Compound  Case  Functional  Remark  Cl 2p3/2 BE (vs. E_vac of the adsorbate-free surface, one-point calibration to experiment) [eV]
dried amorphous SiO2, with strained, exposed Si and 1.4 free OH per nm²  Cl atom (in Cl3Hf; bonded to Hf; one of 3 alike) of the adsorbed product of the step O-H* + HfCl4 → O-HfCl3* + HCl, coverage 0.69 per nm²  r2SCAN ΔSCF on r2SCAN+rVV10 geometries  its lab check passed, but had no case like this; one small patch, and a learned potential made the glass; the surface is metastable, as it has a lower form; the product may have lower forms  205.36